Relaxed structures from a DFT study of the reaction Al(CH3)3* → Al(CH3)2* + CH3* on Al-terminated γ-TiAl(110) precovered with 3.7 CH3CH(CH3)O per nm²

They can include metastable forms and reference structures, such as a clean host or a free molecule. Learned potentials proposed many of the starting structures, and made any amorphous part.

A slab (Al48C15H35O5Ti36), relaxed in rev-vdW-DF2 with the first 48 atoms held:
139
Lattice="12.1905 0 0 -4.0635 11.2331 0 0 0 27.5" pbc="T T F"
Al 0 1.404 6
Al 4.064 1.404 6
Al 8.127 1.404 6
Al 0 4.212 6
Al 4.064 4.212 6
Al 8.127 4.212 6
Al 0 7.021 6
Al 4.064 7.021 6
Al 8.127 7.021 6
Al 0 9.829 6
Al 4.064 9.829 6
Al 8.127 9.829 6
Ti 2.032 0 7.404
Ti 6.095 0 7.404
Ti 10.159 0 7.404
Ti 2.032 2.808 7.404
Ti 6.095 2.808 7.404
Ti 10.159 2.808 7.404
Ti -2.032 5.617 7.404
Ti 2.032 5.617 7.404
Ti 6.095 5.617 7.404
Ti -2.032 8.425 7.404
Ti 2.032 8.425 7.404
Ti 6.095 8.425 7.404
Al 0 1.404 8.808
Al 4.064 1.404 8.808
Al 8.127 1.404 8.808
Al 0 4.212 8.808
Al 4.064 4.212 8.808
Al 8.127 4.212 8.808
Al 0 7.021 8.808
Al 4.064 7.021 8.808
Al 8.127 7.021 8.808
Al 0 9.829 8.808
Al 4.064 9.829 8.808
Al 8.127 9.829 8.808
Ti 2.032 0 10.212
Ti 6.095 0 10.212
Ti 10.159 0 10.212
Ti 2.032 2.808 10.212
Ti 6.095 2.808 10.212
Ti 10.159 2.808 10.212
Ti -2.032 5.617 10.212
Ti 2.032 5.617 10.212
Ti 6.095 5.617 10.212
Ti -2.032 8.425 10.212
Ti 2.032 8.425 10.212
Ti 6.095 8.425 10.212
Al 0.013 1.413 11.645
Al 4.072 1.399 11.628
Al 8.111 1.396 11.627
Al 0.006 4.198 11.635
Al 4.066 4.228 11.6
Al 8.127 4.211 11.607
Al -0.006 7.015 11.626
Al 4.064 7.021 11.613
Al 8.129 7.024 11.612
Al -0.01 9.819 11.631
Al 4.066 9.838 11.635
Al 8.13 9.841 11.639
Ti 6.116 5.619 12.909
Ti 2.15 2.8 12.999
Ti 6.087 2.807 13.041
Ti 10.084 2.795 12.985
Ti -1.977 5.604 12.981
Ti 1.969 5.612 12.986
Ti -2.092 8.409 12.982
Ti 2.068 8.45 12.966
Ti 2.077 0.006 13.055
Ti 6.031 0.003 13.061
Ti 10.166 0.012 13.052
Ti 6.1 8.441 13.067
Al 0.022 1.36 14.399
Al 8.109 1.398 14.351
Al -0.006 4.219 14.435
Al 4.083 4.203 14.39
Al 8.079 4.184 14.421
Al 0.023 7.01 14.426
Al 4.079 7.1 14.383
Al 0.028 9.832 14.427
Al 8.156 9.823 14.368
Al 4.027 9.856 14.36
Al 8.105 7.007 14.461
Al 4.012 1.425 14.701
O 4.016 5.661 15.593
O 0.047 2.752 15.683
O -0.157 8.45 15.718
O 8.211 5.547 15.758
O 4.082 1.864 16.426
H -1.958 7.879 16.529
H -1.839 10.405 16.525
H 10.093 5.779 16.581
H 1.782 2.278 16.733
H 9.599 3.375 16.722
H 6.718 1.978 16.772
C 9.085 5.482 16.931
H 2.021 6.679 16.945
C -1.052 8.403 16.877
C 0.744 2.58 16.966
H 1.208 4.684 17.072
C 3.929 5.661 17.051
H 0.054 0.529 17.201
H 6.016 5.127 17.188
H 3.543 4.664 17.327
H 3.397 7.746 17.294
C -1.435 9.791 17.345
H 5.004 0.269 17.375
H 5.688 6.863 17.363
C 4.792 1.349 17.537
C 9.146 4.059 17.458
C 2.969 6.748 17.492
C 5.318 5.857 17.616
H 8.383 7.445 17.585
C 6.135 2.05 17.702
H 8.14 3.697 17.71
C 0.758 3.904 17.703
H -0.15 6.593 17.692
C 0.04 1.484 17.751
H -0.566 10.3 17.778
H 11.181 1.754 17.942
H 5.972 3.116 17.927
H -0.261 4.215 17.975
C 8.585 6.445 17.998
C -0.359 7.631 17.986
H -2.209 9.711 18.126
H 0.593 8.123 18.235
H 9.754 4.029 18.376
H 6.719 1.603 18.523
H 7.664 6.07 18.458
H 1.355 3.821 18.625
H 2.767 6.668 18.571
H 2.964 1.034 18.683
H 0.546 1.326 18.717
H 5.306 5.751 18.713
C 3.944 1.515 18.797
H 9.34 6.543 18.792
H -0.982 7.617 18.892
H 3.779 2.589 18.987
H 4.448 1.083 19.676
